HgMn2UO6 [R3] was studied in r2SCAN+U+rVV10, where its formation energy equals -2.2 eV/atom.
Within r2SCAN+U+rVV10, CoSnO4 [Pbcn] is found to have a formation energy of -1.4 eV/atom.
Be6In5Al7Si6N24 [P1] was studied in DFT-r2SCAN, where its formation energy equals -1.1 eV/atom.
Within r2SCAN+rVV10, Y2GaP3 [Pnma] is found to have a formation energy of -1.2 eV/atom.
ScTi3O6 [C2] was studied in r2SCAN+U, where its formation energy equals -3.3 eV/atom.
Within r2SCANh, Ca5P3 [C2/m] is found to have a formation energy of -1.3 eV/atom.
FeRuIrAl [P4mm] was studied in DFT-r2SCAN, where its formation energy equals -0.5 eV/atom.
Within DFT-PBEsol, Sc27WIn6Al20 [Pm-3m] is found to have a formation energy of -0.4 eV/atom.
Cd2BeO3 [Pca21] was studied in DFT-r2SCAN, where its formation energy equals -1.8 eV/atom.
V10Si6B [P-31m] was studied in DFT-r2SCAN, where its formation energy equals -0.7 eV/atom.
Within DFT-r2SCAN, SrY3HfN5 [P21/m] is found to have a formation energy of -1.8 eV/atom.
ScInHfS5 [C2/c] was studied in r2SCAN+rVV10, where its formation energy equals -1.6 eV/atom.
Within r2SCAN+rVV10, HgMn3Te4 [P-4m2] is found to have a formation energy of -0.4 eV/atom.
HfZn3 [Cmcm] was studied in DFT-r2SCAN, where its formation energy equals -0.2 eV/atom.
Within DFT-HSE06, Ge2SiO6 [Ibam] is found to have a formation energy of -2.1 eV/atom.
Within r2SCAN+U, LiAlMo4O8 [Pmc21] is found to have a formation energy of -2.2 eV/atom.
Ca3N2 [C2/m] was studied in DFT-r2SCAN, where its formation energy equals -0.9 eV/atom. Experiment gives Ca3N2 (Ia-3) a formation enthalpy of -105 kcal/mol (298 K).
Within r2SCAN+rVV10, Ag2ZnSb [P-1] is found to have a formation energy of 0.0 eV/atom.
SrZnSn5 [Cc] was studied in DFT-r2SCAN, where its formation energy equals -0.2 eV/atom.
Within r2SCAN+rVV10, SnWO3 [P1] is found to have a formation energy of -1.9 eV/atom.
FeF3 [Cmcm] was studied in r2SCAN+U, where its formation energy equals -2.5 eV/atom. Measurements on FeF3 (trigonal, R-3c) find a formation enthalpy of -1042 kJ/mol.
Within DFT-r2SCAN, ScSn [I41/amd] (spin polarization neglected) is found to have a formation energy of -0.7 eV/atom.
Y4CoSi2 [Pm] was studied in DFT-r2SCAN, where its formation energy equals -0.6 eV/atom.
Within r2SCAN+U, YTi7O12 [C2/c] is found to have a formation energy of -3.2 eV/atom.
NiFeNbO4F2 [Pm] was studied in r2SCAN+U, where its formation energy equals -2.4 eV/atom.
NbCrPt5 [C2/m] was studied in DFT-r2SCAN, where its formation energy equals -0.5 eV/atom.
Within DFT-r2SCAN, Zr7C2 [C2/m] is found to have a formation energy of -0.4 eV/atom.
MgHfF6 [Fm-3m] was studied in DFT-r2SCAN, where its formation energy equals -4.0 eV/atom.
GaGeSi2N5 [Cm] was studied in DFT-r2SCAN, where its formation energy equals -0.6 eV/atom.
TcMn2C [P63/mmc] was studied in DFT-r2SCAN, where its formation energy equals 0.1 eV/atom.
Within DFT-r2SCAN, WAlSi2 [P42/mnm] is found to have a formation energy of 0.1 eV/atom.
Fe4Ge3 [P-3m1] was studied in DFT-r2SCAN, where its formation energy equals 0.0 eV/atom.